Simulation summary

aqueous cleavage of the Si-O bond of Si(OH)3-OAs(OH)2 (a cluster model of arsenic-doped oxide) by HO2⁻ (keeping its O-O bond), explicit solvation by 3 further H2O, 1 mol dm⁻³ etchant, by an associative mechanism by r2SCAN-D4/SMD//B3LYP-D4 (remark: this method missed its lab check) → Gibbs energy barrier at 25 °C (largest rise from the reactants or any minimum reached first) 45.8 kJ/mol, log10 of the Eyring rate per bond in s⁻¹ (25 °C, 1 mol/L of etchant) 4.8
the aqueous cleavage of the Ga-N bond of Ga(OH)2(H2O)-NHGa(OH)2(H2O) (a cluster model of GaN) by oxalic acid, 3 further explicit waters, etchant at 1 mol/L, a path on which the metal first binds the new group by r2SCAN-D4/SMD//B3LYP-D4 (remark: this method missed its lab check; rough, as its top isn't a saddle; the metal has fewer neighbors than in many solids, so may react far more easily than its film; the metal may hold too few waters; ωB97M-V's barriers on metals are below measured ones; forms with a further bridge, which can be much lower, were left out) → Gibbs energy barrier at 25 °C (largest rise from the reactants or any minimum reached first) 77.5 kJ/mol, log10 of the Eyring rate per bond in s⁻¹ (25 °C, 1 mol/L of etchant) -0.8
H3PO4-assisted hydrolysis of the Si-O bond of SiH3-OH in aqueous solution, explicit solvation by 3 further H2O, 1 mol dm⁻³ etchant, by an associative mechanism by ωB97M-V/C-PCM//B3LYP-D4 (remark: this method missed its lab check) → Gibbs energy barrier at 25 °C (largest rise from the reactants or any minimum reached first) 59.1 kJ/mol, log10 of the Eyring rate per bond in s⁻¹ (25 °C, 1 mol/L of etchant) 2.4
Si-O bond cleavage in Si(C6H5)(OH)2-OSiH3 by HF2⁻ in water (cluster model of a low-k film or silane monolayer), explicit solvation by 3 further H2O, 1 mol dm⁻³ etchant, by an associative mechanism by ωB97M-V/SMD//B3LYP-D4 (remark: this method missed its lab check) → Gibbs energy barrier at 25 °C (largest rise from the reactants or any minimum reached first) 44.3 kJ/mol, log10 of the Eyring rate per bond in s⁻¹ (25 °C, 1 mol/L of etchant) 5.0, log10 of the second-order Eyring rate constant per bond in L mol⁻¹ s⁻¹ (25 °C, dilute limit) 5.0
aqueous reaction SnF3-OSi(OH)3 + F⁻ (Sn–O cleavage, Sn silicate cluster model), explicit solvation by 3 further H2O, 1 mol dm⁻³ etchant, mechanism in which the metal first coordinates the new ligand by LC-ωPBE-D3(BJ)/SMD//B3LYP-D4 (remark: this method missed its lab check; rough, as its top isn't a saddle; the metal has fewer neighbors than in many solids, so may react far more easily than its film; the metal may hold too few waters; ωB97M-V's barriers on metals are below measured ones; forms with a further bridge, which can be much lower, were left out) → Gibbs energy barrier at 25 °C (largest rise from the reactants or any minimum reached first) 70.3 kJ/mol, log10 of the Eyring rate per bond in s⁻¹ (25 °C, 1 mol/L of etchant) 0.5
the aqueous cleavage of the Ta-O bond of TaO(OH)2-OTaO(OH)2 (a cluster model of Ta2O5) by acetic acid, 3 further explicit waters, etchant at 1 mol/L, an alternative to the lowest path found, a path on which the metal first binds the new group by ωB97M-V/C-PCM//B3LYP-D4 (remark: this method missed its lab check; the metal has fewer neighbors than in many solids, so may react far more easily than its film; the metal may hold too few waters; ωB97M-V's barriers on metals are below measured ones; forms with a further bridge, which can be much lower, were left out) → Gibbs energy barrier at 25 °C (largest rise from the reactants or any minimum reached first) 68.9 kJ/mol
H3PO4 attack on a SiF3-OSiH3 cluster representing SiO2 with Si–O bond rupture in aqueous medium, explicit solvation by 2 further H2O, 1 mol dm⁻³ etchant, by an associative mechanism by r2SCAN-D4/SMD//B3LYP-D4 (remark: this method missed its lab check) → Gibbs energy barrier at 25 °C (largest rise from the reactants or any minimum reached first) 45.7 kJ/mol, log10 of the Eyring rate per bond in s⁻¹ (25 °C, 1 mol/L of etchant) 4.8
aqueous cleavage of the Hf-O bond of Hf(OH)3-OSi(OH)3 (a cluster model of a silicate of Hf) by acid hydrolysis with H3O⁺, 1 M etchant, +3 explicit H2O, hydrolytic cleavage by ωB97M-V/SMD//B3LYP-D4 (remark: this method missed its lab check; the metal has fewer neighbors than in many solids, so may react far more easily than its film; the metal may hold too few waters; ωB97M-V's barriers on metals are below measured ones; forms with a further bridge, which can be much lower, were left out) → Gibbs energy barrier at 25 °C (largest rise from the reactants or any minimum reached first) 53.9 kJ/mol, log10 of the Eyring rate per bond in s⁻¹ (25 °C, 1 mol/L of etchant) 3.4
cleavage of the Si–Si bond in the Si cluster model SiH(SiH3)2-SiH3 by aqueous HF2⁻, microsolvated by 2 extra waters, 1 mol/L etchant, associative route, not the most favorable path found by r2SCAN-D4/SMD//B3LYP-D4 (remark: this method missed its lab check) → Gibbs energy barrier at 25 °C (largest rise from the reactants or any minimum reached first) 111.0 kJ/mol
the aqueous cleavage of the Zr-O bond of Zr(OH)3-OZr(OH)3 (a cluster model of ZrO2) by H3PO4, 1 further explicit water, etchant at 1 mol/L, a path on which the metal first binds the new group by ωB97M-V/C-PCM//B3LYP-D4 (remark: this method missed its lab check; the metal has fewer neighbors than in many solids, so may react far more easily than its film; the metal may hold too few waters; ωB97M-V's barriers on metals are below measured ones; forms with a further bridge, which can be much lower, were left out) → Gibbs energy barrier at 25 °C (largest rise from the reactants or any minimum reached first, even off the path) 91.5 kJ/mol, log10 of the Eyring rate per bond in s⁻¹ (25 °C, 1 mol/L of etchant) -3.2
neutral In–O bond hydrolysis in InF2(H2O)–OIn(OH)2(H2O) (In2O3 cluster model) in water, model with 3 extra explicit waters, bond hydrolysis in pure water by r2SCAN-D4/SMD//B3LYP-D4 (remark: this method missed its lab check; the metal has fewer neighbors than in many solids, so may react far more easily than its film; the metal may hold too few waters; ωB97M-V's barriers on metals are below measured ones; forms with a further bridge, which can be much lower, were left out) → Gibbs energy barrier at 25 °C (largest rise from the reactants or any minimum reached first) 40.8 kJ/mol, log10 of the Eyring rate per bond in s⁻¹ (25 °C, in pure water) 5.6
the aqueous cleavage of the Si-O bond of Si(OSiH3)(OH)F-OSiH3 (a cluster model of SiO2) by H3PO4 with H3O⁺, 3 further explicit waters, etchant at 1 mol/L, its parts already together, associative path by ωB97M-V/SMD//B3LYP-D4 (remark: this method missed its lab check) → Gibbs energy barrier at 25 °C (largest rise from the reactants or any minimum reached first) 69.1 kJ/mol, log10 of the Eyring rate per bond in s⁻¹ (25 °C, 1 mol/L of preassociated etchant) 0.7
the aqueous cleavage of the Si-H bond of Si(GeH3)3-H (a cluster model of SiGe) by NH2O⁻, 3 further explicit waters, etchant at 1 mol/L, an alternative to the lowest path found, associative path by PBE0-D3(BJ)/SMD//B3LYP-D4 (remark: this method missed its lab check; the vibrations don't confirm a saddle) → Gibbs energy barrier at 25 °C (largest rise from the reactants or any minimum reached first) 78.5 kJ/mol
Ge–H bond cleavage in the germanium cluster model GeH(GeH3)2-H by NH2O⁻ in aqueous solution, explicit solvation by 3 further H2O, 1 mol dm⁻³ etchant, by an associative mechanism by ωB97M-V/SMD//B3LYP-D4 (remark: this method missed its lab check; ωB97M-V's barriers for Ge and SiGe are far above those from measured etch rates) → Gibbs energy barrier at 25 °C (largest rise from the reactants or any minimum reached first) 121.2 kJ/mol, log10 of the Eyring rate per bond in s⁻¹ (25 °C, 1 mol/L of etchant) -8.4, log10 of the second-order Eyring rate constant per bond in L mol⁻¹ s⁻¹ (25 °C, dilute limit) -8.4
HF attack on a SiF3-OSi(OH)3 cluster representing SiO2 with Si–O bond rupture in aqueous medium, no additional explicit waters, 1 M etchant, associative pathway by PBE0-D3(BJ)/SMD//B3LYP-D4 (remark: this method missed its lab check) → Gibbs energy barrier at 25 °C (largest rise from the reactants or any minimum reached first) 101.2 kJ/mol, log10 of the Eyring rate per bond in s⁻¹ (25 °C, 1 mol/L of etchant) -4.9
Al-N bond breaking by OH⁻(aq) in AlN modeled as an Al(NH2)2(NH3)-NHAl(NH2)2(NH3) cluster, 1 M etchant, +3 explicit H2O, hydrolytic cleavage by r2SCAN-D4/SMD//B3LYP-D4 (remark: this method missed its lab check; a structure keeps a stray imaginary mode; the metal has fewer neighbors than in many solids, so may react far more easily than its film; the metal may hold too few waters; ωB97M-V's barriers on metals are below measured ones; forms with a further bridge, which can be much lower, were left out) → Gibbs energy barrier at 25 °C (largest rise from the reactants or any minimum reached first) 33.3 kJ/mol, log10 of the Eyring rate per bond in s⁻¹ (25 °C, 1 mol/L of etchant) 7.0
cleavage of the B–N bond between B(NH2)2 and NHB(NH2)2 by HF2⁻ (aq), cluster model of BN, explicit solvation by 3 further H2O, 1 mol dm⁻³ etchant, by an associative mechanism by LC-ωPBE-D3(BJ)/SMD//B3LYP-D4 (remark: this method missed its lab check) → Gibbs energy barrier at 25 °C (largest rise from the reactants or any minimum reached first) 63.2 kJ/mol, log10 of the Eyring rate per bond in s⁻¹ (25 °C, 1 mol/L of etchant) 1.7
aqueous H3PO4 etch reaction that breaks the In-O bond of [In(OH)3-OSi(OH)3]⁻ (In-silicate model cluster), 3 additional explicit water molecules, 1 M etchant, alternative to the lowest pathway found, incoming group binds to the metal first by PBE0-D3(BJ)/SMD//B3LYP-D4 (remark: this method missed its lab check; a structure keeps a stray imaginary mode; the metal has fewer neighbors than in many solids, so may react far more easily than its film; the metal may hold too few waters; ωB97M-V's barriers on metals are below measured ones; forms with a further bridge, which can be much lower, were left out) → Gibbs energy barrier at 25 °C (largest rise from the reactants or any minimum reached first) 44.9 kJ/mol
the aqueous cleavage of the Ge-Ge bond of GeH(GeH3)2-GeH3 (a cluster model of germanium) by F⁻ with NH4⁺, 3 further explicit waters, etchant at 1 mol/L, its parts already together, direct path with no adduct by PBE0-D3(BJ)/SMD//B3LYP-D4 (remark: this method missed its lab check; ωB97M-V's barriers for Ge and SiGe are far above those from measured etch rates) → Gibbs energy barrier at 25 °C (largest rise from the reactants or any minimum reached first) 163.3 kJ/mol, log10 of the Eyring rate per bond in s⁻¹ (25 °C, 1 mol/L of preassociated etchant) -15.8
aqueous cleavage of the Si-C bond of SiF3-CH=CH2 (a cluster model of a low-k film, as made or after a plasma) by HF, explicit solvation by 3 further H2O, 1 mol dm⁻³ etchant, by an associative mechanism by ωB97M-V/SMD//B3LYP-D4 (remark: this method missed its lab check) → Gibbs energy barrier at 25 °C (largest rise from the reactants or any minimum reached first) 106.6 kJ/mol, log10 of the Eyring rate per bond in s⁻¹ (25 °C, 1 mol/L of etchant) -5.9, log10 of the second-order Eyring rate constant per bond in L mol⁻¹ s⁻¹ (25 °C, dilute limit) -5.9
H3PO4-assisted hydrolysis of the Si–O bond in the silicon oxynitride cluster model SiF3-OSi(NH2)3 in aqueous solution, explicit solvation by 3 further H2O, 1 mol dm⁻³ etchant, by an associative mechanism by ωB97M-V/SMD//B3LYP-D4 (remark: this method missed its lab check; another of the molecules may react from a side branch more easily) → Gibbs energy barrier at 25 °C (largest rise from the reactants or any minimum reached first, even off the path) 41.0 kJ/mol, log10 of the Eyring rate per bond in s⁻¹ (25 °C, 1 mol/L of etchant) 5.6
H3PO4 attack on an AlCl2(H2O)-PH2 cluster representing AlP with Al–P bond rupture in aqueous medium, 3 additional explicit water molecules, 1 M etchant, alternative to the lowest pathway found, incoming group binds to the metal first by LC-ωPBE-D3(BJ)/SMD//B3LYP-D4 (remark: this method missed its lab check; rough, as a constrained structure stands in for a saddle; the metal has fewer neighbors than in many solids, so may react far more easily than its film; the metal may hold too few waters; ωB97M-V's barriers on metals are below measured ones) → Gibbs energy barrier at 25 °C (largest rise from the reactants or any minimum reached first) 49.0 kJ/mol
the aqueous cleavage of the Si-Si bond of SiH2(OH)-SiH3 (a cluster model of silicon) by OH⁻ with N(CH3)4⁺, 3 further explicit waters, etchant at 1 mol/L, its parts already together, associative path by ωB97M-V/C-PCM//B3LYP-D4 (remark: this method missed its lab check) → Gibbs energy barrier at 25 °C (largest rise from the reactants or any minimum reached first) 49.9 kJ/mol, log10 of the Eyring rate per bond in s⁻¹ (25 °C, 1 mol/L of preassociated etchant) 4.0
Si-H oxidation in Si(SiH3)(OH)2-H by H2O2 with HF in water (Si cluster model), stepwise oxidation by 1 molar preassociated etchant with 3 added explicit waters by PBE0-D3(BJ)/SMD//B3LYP-D4 (remark: this method missed its lab check) → Gibbs energy barrier at 25 °C (largest rise from the reactants or any minimum reached first) 88.1 kJ/mol, log10 of the Eyring rate per bond in s⁻¹ (25 °C, 1 mol/L of preassociated etchant) -2.6